Simulation summary

1. LaScIn6 (space group P4/mmm): SevenNet-l3i5 (machine-learned potential) cell volume per atom 25.3 Å^3/atom